Computed values

formula; symmetry; system; theory; remark; substitution energy [eV]
spinel nickel germanate; -; substitutional Pb on the Ge site (PbGe), 1-in-4 replacement; LDA; doubtful: it includes the strain energy of another functional's geometry; 2.7
triclinic MgZr6N; P-1, triclinic; substitutional Ti on the Zr site (TiZr) (14-fold site), 1-in-18 replacement; PBEsol; -; 0.3
KICl2; R-3m; Se substituting for I, 1 in 7; SevenNet-0 (machine-learned potential); doubtful: it relaxed to a cell whose proportions differ from the given one's by over 8%; 0.8
Mg3Cd4S4Se3; P1; P substituting for S (next to 1 Cd and 3 Mg), 1 in 8; PBEsol; -; 3.1
BaSc4Al5; P4/mmm; Zn substituting for Al (site 3 of 3), 1 in 20; SevenNet-0 (machine-learned potential); -; 0.1
PbSe2; I4/mcm; Sb substituting for Se, 1 in 16; optB88-vdW; doubtful: it includes the strain energy of another functional's geometry; 0.8
trigonal SrAgCu2Sb2; P-3m1, trigonal; substitutional La on the Sr site (LaSr), 1-in-4 replacement; SG4; -; -0.8
monoclinic Pt3Ni2CuAl6; P2/m, monoclinic; substitutional Au on the Ni site (AuNi), 1-in-4 replacement; SevenNet-0 (machine-learned potential); doubtful: it relaxed to a cell whose proportions differ from the given one's by over 8%; 0.6
orthorhombic Mg2InPN4; Pmn21, orthorhombic; substitutional Hg on the In site (HgIn), 1-in-8 replacement; r2SCAN+D3(BJ)-ATM; doubtful: it includes the strain energy of another functional's geometry; 3.4
tetragonal Sr2CaInN; P4/mmm, tetragonal; substitutional La on the Sr site (LaSr), 1-in-16 replacement; PBEsol; -; -1.1
TiIrAl5; P4/mmm; Ru substituting for Ir, 1 in 4; r2SCAN-L; doubtful: it includes the strain energy of another functional's geometry; 0.7
CsCl-type RhIn; -; substitutional Pb on the In site (PbIn), 1-in-16 replacement; HSE06; -; 1.6
Ba2ScSbO6; Fm-3m; P substituting for O, 1 in 24; SevenNet-l3i5 (machine-learned potential); -; 6.5
tetragonal InAlBi2; I-42d, tetragonal; substitutional Ge on the In site (GeIn), 1-in-8 replacement; PBEsol; -; 0.7
tetragonal zirconia; -; substitutional Pd on the Zr site (PdZr), 1-in-16 replacement; rVV10; doubtful: it includes the strain energy of another functional's geometry; 10.6
trigonal Ti2W; P-3m1, trigonal; substitutional Ta on the Ti site (TaTi), 1-in-36 replacement; TM; doubtful: it includes the strain energy of another functional's geometry; -0.1